Relaxed structures from a DFT study of the reaction SiH3CH3* → SiH2CH3* + H* on Si-terminated NiSi2(111) precovered with 5.2 CH2CHCH2 per nm²

They can include metastable forms and reference structures, such as a clean host or a free molecule. Learned potentials proposed many of the starting structures, and made any amorphous part.

A slab (C18H30Ni36Si72), relaxed in rev-vdW-DF2 with the first 54 atoms held:
156
Lattice="11.5344 0 0 -5.7672 9.9891 0 0 0 30" pbc="T T F"
Si 0 2.22 6
Si 3.845 2.22 6
Si 7.69 2.22 6
Si -1.922 5.55 6
Si 1.922 5.55 6
Si 5.767 5.55 6
Si -3.845 8.879 6
Si 0 8.879 6
Si 3.845 8.879 6
Ni 1.922 1.11 6.785
Ni 5.767 1.11 6.785
Ni 9.612 1.11 6.785
Ni 0 4.44 6.785
Ni 3.845 4.44 6.785
Ni 7.69 4.44 6.785
Ni -1.922 7.769 6.785
Ni 1.922 7.769 6.785
Ni 5.767 7.769 6.785
Si 0 0 7.57
Si 3.845 0 7.57
Si 7.69 0 7.57
Si -1.922 3.33 7.57
Si 1.922 3.33 7.57
Si 5.767 3.33 7.57
Si -3.845 6.659 7.57
Si 0 6.659 7.57
Si 3.845 6.659 7.57
Si 1.922 1.11 9.139
Si 5.767 1.11 9.139
Si 9.612 1.11 9.139
Si 0 4.44 9.139
Si 3.845 4.44 9.139
Si 7.69 4.44 9.139
Si -1.922 7.769 9.139
Si 1.922 7.769 9.139
Si 5.767 7.769 9.139
Ni 0 0 9.924
Ni 3.845 0 9.924
Ni 7.69 0 9.924
Ni -1.922 3.33 9.924
Ni 1.922 3.33 9.924
Ni 5.767 3.33 9.924
Ni -3.845 6.659 9.924
Ni 0 6.659 9.924
Ni 3.845 6.659 9.924
Si 0 2.22 10.709
Si 3.845 2.22 10.709
Si 7.69 2.22 10.709
Si -1.922 5.55 10.709
Si 1.922 5.55 10.709
Si 5.767 5.55 10.709
Si -3.845 8.879 10.709
Si 0 8.879 10.709
Si 3.845 8.879 10.709
Si -1.907 3.306 12.286
Si 1.961 3.315 12.283
Si 5.806 3.311 12.301
Si -3.832 6.649 12.289
Si 0.02 6.654 12.275
Si 3.894 6.663 12.293
Si -5.746 9.972 12.299
Si -1.912 9.959 12.295
Si 1.945 9.967 12.301
Ni 0.032 2.214 13.018
Ni 3.878 2.191 13.026
Ni -1.91 5.536 13.007
Ni 1.964 5.557 13.012
Ni 0.012 8.848 13.041
Ni 7.726 2.194 13.059
Ni 5.807 5.536 13.062
Ni -3.846 8.849 13.062
Ni 3.876 8.871 13.053
Si 0.027 4.443 13.725
Si 1.95 1.078 13.829
Si 5.799 1.077 13.799
Si 3.87 4.419 13.758
Si 7.728 4.419 13.839
Si -1.928 7.756 13.823
Si 1.964 7.777 13.832
Si 9.656 1.087 13.874
Si 5.773 7.755 13.923
Si 0.076 2.232 15.392
Si -1.864 5.508 15.412
Si 1.992 5.553 15.414
Si 3.91 2.155 15.489
Si 7.768 2.166 15.537
Si 5.828 5.5 15.52
Si 0.018 8.837 15.479
Si -3.876 8.852 15.557
Si 3.927 8.898 15.582
Ni 5.832 1.058 16.04
Ni 3.888 4.373 15.987
Ni 0.075 4.455 15.954
Ni 1.968 1.102 16.087
Ni 7.772 4.391 16.102
Ni -1.91 7.711 16.066
Ni 1.963 7.773 16.084
Ni 9.737 1.124 16.154
Ni 5.752 7.67 16.232
Si 1.945 3.322 16.843
Si 5.805 3.294 16.892
Si -1.805 3.356 16.918
Si -3.757 6.593 16.933
Si 0.036 6.635 16.87
Si 3.78 6.57 16.931
Si 7.768 0 16.955
Si -1.876 9.946 16.954
Si 0.073 0.924 17.596
C 6.009 8.014 18.28
H 3.218 4.995 18.62
C -1.154 3.321 18.724
C 1.432 3.267 18.694
C 7.042 6.96 18.664
H 5.034 7.785 18.721
C -5.177 9.427 18.677
H -4.091 9.554 18.734
C 0.122 2.464 18.827
C 5.57 3.151 18.804
C 3.576 6.022 18.796
C -1.691 9.457 18.842
H 5.21 2.114 18.918
H -2.355 8.58 18.907
H -0.671 9.05 18.922
C 1.833 9.944 18.885
H 6.582 6.013 18.984
H 4.75 3.796 19.144
H 1.312 4.281 19.11
H -0.999 4.356 19.079
H 1.369 8.957 19.056
H 6.875 0.72 19.195
H 2.25 2.776 19.25
H 4.576 5.928 19.246
H 7.689 2.839 19.279
H 9.6 2.863 19.348
H 3.895 9.372 19.345
H 1.595 6.763 19.393
H -3.785 7.263 19.455
C 6.79 3.355 19.623
C 8.856 0.041 19.673
C 2.637 6.69 19.732
H -5.557 9.628 19.7
H 0.118 1.991 19.829
H 2.816 0.919 19.936
C 3.783 0.403 19.965
C 6.864 4.101 20.732
C 9.045 0.804 20.757
C 2.963 7.148 20.945
C 4.577 0.615 21.021
H 5.549 0.124 21.118
H 8.26 1.454 21.149
H 5.993 4.635 21.123
H 9.992 0.785 21.302
H 7.8 4.207 21.285
H 3.99 7.093 21.32
H 2.225 7.611 21.601
H 4.286 1.295 21.823
